First-principles data

PET-OMat-S (machine-learned potential) predicts that Ge₇C₅ (R3) has a lowest ω_opt(Γ) (< 0 if imaginary) of 106.1 cm-1. r2SCAN gives Fe₂PdNi (P4/mmm) a density of states within about 0.4 eV of the Fermi energy of 0.933 states/eV per atom, a near-E_F spin polarization of -73.65 % and a largest on-site spin moment of 3.256 Bohr magnetons. PBE gives In₂Mn₂N₃Cl₃ (P-6m2) a calculated density of 4.749 g/cm^3, a ⟨d_NN⟩ of 2.239 Å, a lattice parameter along the a axis of 3.623 Å, a cell parameter along the c axis of 15.01 Å and a mean In-site bond distance (CN = 3) of 2.247 Å. PBE predicts that ZrTiSi2 (Pmn21) (+3% uniaxial strain along [100]) has a lattice parameter along the a axis of 3.839 Å, a b-axis lattice constant of 6.686 Å, a cell parameter along the c axis of 5.164 Å, a calculated density of 4.893 g/cm^3, a ⟨d_NN⟩ of 2.570 Å and a distance from titanium to the closest atom in its first coordination shell of 2.615 Å. PBE gives ditantalum pentoxide (Cm) (-0.8% axial strain in the [001] direction) (remark: doubtful) a harmonic mean of the directional hole effective masses of 2.328 m_0. r2SCAN predicts that a 2D form of WReS₄ has a work function φ of 4.5 eV. PBE+D3(BJ) gives In₂Al₃As₅ (C2) (biaxially strained by +1% in the (001) plane) a computed minimum direct band gap of 0.705 eV. HSE06@PBE predicts that Be₂YN₂Cl (P-6m2) has a computed band gap of 2.4 eV. PET-OMAD-S (machine-learned potential) gives hcp rhenium ((0001) biaxial strain, ε_∥ = +1.5%, ε_⊥ = 0) a lowest ω_opt(Γ) (< 0 if imaginary) of 112.0 cm-1. PBEsol gives CuMn₂AsSe₄ (Cm) (biaxially strained by +1% in the (001) plane) a lattice parameter along the a axis of 14.03 Å, a b-axis lattice constant of 4.071 Å, a cell parameter along the c axis of 6.387 Å, a calculated density of 5.163 g/cm^3, a ⟨d_NN⟩ of 2.408 Å and a distance from manganese to the closest atom in its first coordination shell of 2.412 Å. PET-OMat-S+D3(BJ) (machine-learned potential) predicts that Cd₃HgTe₄ (P-43m) (biaxially strained by +1% in the (001) plane) has a strain energy of 0.611 meV per atom and a direction-averaged in-plane stress σ_ip (positive for tension) of 0.296 GPa. EAM (force field) gives TiTaW₂ (P4/mmm) an incompressibility of 219 GPa. r2SCAN predicts that LuYSc₂O₆ (Imm2) (remark: without LO-TO splitting) has a highest Γ-point phonon frequency of 704 cm-1. PET-OMat-S (machine-learned potential) gives ZrCoBi (F-43m) a lowest ω_opt(Γ) (< 0 if imaginary) of 169.9 cm-1. PBEsol predicts that SiO2 (P6222) (-2% biaxial strain in the (0001) plane) has a strain energy of 5.148 meV per atom and a direction-averaged in-plane stress σ_ip (positive for tension) of -2.792 GPa. MACE-MPA-0 (machine-learned potential) predicts that normal spinel dimagnesium titanate has a V/N of 11 Å^3/atom. MS2 predicts that ZrMoN2 (P-6m2) (remark: doubtful: it includes the strain energy of another functional's geometry) has an E_form of -0.9 eV atom⁻¹. PBEsol gives Ti₃WAl₈ (Amm2) a V/N of 15 Å^3/atom. PBEsol predicts that TiWRuAl₂ (I4mm) (+1% axial strain in the [100] direction) has a V/N of 15 Å^3/atom. PBE gives MnPtP (P-62m) a magnetic moment of 1.1 μB/atom. MACE-MPA-0 (machine-learned potential) predicts that NaBiZr₂O₆ (Amm2) (remark: without LO-TO splitting) has a highest Γ-point phonon frequency of 763 cm-1. rVV10 predicts that AlBN₂ (P-6m2) (4 GPa) has a CBM effective mass of 0.60 m_0. r2SCAN predicts that SnWO₅ (Pm) (biaxially strained by +2.25% in the (010) plane) has a V/N of 14 Å^3/atom. PET-OMat-S (machine-learned potential) predicts that Cu₆FeGeS₈ (F-43m) (biaxially strained by -2.4% in the (001) plane) has a strain energy of 4.654 meV per atom and a direction-averaged in-plane stress σ_ip (positive for tension) of -1.714 GPa.